DFT results

compound & symmetry & case & functional & result \\
\hline
AgCoNi & I4mm & - & PBEsol+SOC & density of states within about 0.2 eV of the Fermi energy 0.990 states/eV per atom; maximum atom-resolved spin moment 1.741 Bohr magnetons; largest magnitude of the atomic orbital moment μ$_L$ 0.084 Bohr magnetons \\
CaNi$_2$P$_2$ & I4/mmm & - & DFT (LDA) & density of states within about 0.2 eV of the Fermi energy 0.410 states/eV per atom \\
Au$_5$Si & P$\bar{6}$2m & - & r²SCAN-L & density of states within about 0.2 eV of the Fermi energy 0.320 states/eV per atom \\
CGa$_2$Ti$_6$ & P4/mmm & uniaxial strain ∥ [001]: +2%, transverse dimensions constant & DFT-HSE06 & density of states within about 0.2 eV of the Fermi energy 0.647 states/eV per atom; strain energy E$_s$ 3.900 meV per atom; uniaxial tensile stress (negative in compression) 4.096 GPa \\
CSi$_7$ & P$\bar{4}$m2 & external pressure of 15 GPa & r²SCAN+D3(BJ) & density of states within about 0.2 eV of the Fermi energy 0.045 states/eV per atom \\
Pt5GaP & P4/mmm & - & WC & density of states within about 0.2 eV of the Fermi energy 0.152 states/eV per atom \\
Mo$_3$TaV$_4$ & P4/mmm & - & TM & density of states within about 0.2 eV of the Fermi energy 1.094 states/eV per atom \\
Ga$_2$La$_3$ & I4/mmm & -1.5% isotropic strain within the (001) plane & WC & density of states within about 0.2 eV of the Fermi energy 1.051 states/eV per atom; strain energy E$_s$ 0.971 meV per atom; half-trace of the in-plane stress tensor (compression negative) -0.465 GPa \\
RhTi$_2$V & P4/mmm & - & DFT-r2SCAN & density of states within about 0.2 eV of the Fermi energy 0.940 states/eV per atom; average v$_F$ 3.458 10⁵ m/s \\
MgRh$_4$Sc & F$\bar{4}$3m & with the lattice vectors of MgLaRh$_4$ & DFT-HSE06 & density of states within about 0.2 eV of the Fermi energy 0.648 states/eV per atom \\
LaScSi & P4/nmm & - & optB86b-vdW & density of states within about 0.2 eV of the Fermi energy 1.499 states/eV per atom \\
AlLiMoOs & F$\bar{4}$3m & +2.4% biaxial strain in (001), no Poisson relaxation & r²SCAN+SOC & density of states within about 0.2 eV of the Fermi energy 0.108 states/eV per atom; strain energy E$_s$ 20.64 meV per atom; half-trace of the in-plane stress tensor (compression negative) 9.498 GPa \\